Simulation summary

1. product complex of the gas-phase reaction Ti(CH3CH(CH3)O)4 + Si2H6 → Ti(CH3CH(CH3)O)3(SiH3) + SiH3OCH(CH3)2 (silylation), singlet: ωB97X-D3(BJ) d(Ti–O) for the bond broken by the reaction 2.15 angstrom, bond order (Mayer) of the Ti–O bond broken on going from reactants to products 0.28, interatomic distance for the Si–Si bond that undergoes cleavage 4.42 angstrom, Mayer BO for the Si-Si bond that undergoes cleavage 0.00, Ti-Si bond distance (bond that forms during the reaction) 2.56 angstrom, Mayer bond order (MBO) of the Ti–Si bond created during the reaction 0.90
2. second activated complex formed as HCl splits the titanium–oxygen bond of Ti(OH)2F-OTi(OH)3 (a cluster mimicking TiO2) in aqueous solution, 3 further explicit waters, etchant at 1 mol/L, its parts already together, a path on which the metal first binds the new group; at this point: Ti-O breaks: B3LYP-D4/C-PCM d(Ti–O) for the bond to the leaving group 3.231 angstrom, magnitude of the imaginary wavenumber 74 cm⁻¹
3. second activated complex formed as HF splits the titanium–oxygen bond of Ti(OH)3-OTi(OH)3 (a cluster mimicking TiO2) in aqueous solution, 2 further explicit waters, etchant at 1 mol/L, a path on which the metal first binds the new group; at this point: Ti-O breaks: B3LYP-D4/C-PCM d(Ti–O) for the bond to the leaving group 2.847 angstrom, magnitude of the imaginary wavenumber 65 cm⁻¹
4. aqueous Ti–O cleavage intermediate of Ti(OH)F2-OTi(OH)3 (cluster model for TiO2) with HF as the attacking reagent, 3 further explicit waters, etchant at 1 mol/L, a path on which the metal first binds the new group; at this point: with the bond whole and a new group other than water on the metal: B3LYP-D4/C-PCM d(Ti–O) for the bond to the leaving group 1.740 angstrom